Simulation summary

- Co-Ag-Cu-Sn compound CoAg3Cu2Sn6 in P-3m1, +2% uniaxial strain along [11-20]: PBEsol mean transverse strain ε_trans -0.777 %
- gold gallium telluride AuGaTe2 in P-3m1: r2SCAN+rVV10 formation energy -0.05 eV/atom